DFT results

Calculations on PdPtSi in Pm ((001) plane strained biaxially by +0.75%) with SevenNet-l3i5 (machine-learned potential) yield a strain energy of 0.808 meV per atom and a mean in-plane normal stress in the tension-positive convention of 1.163 GPa.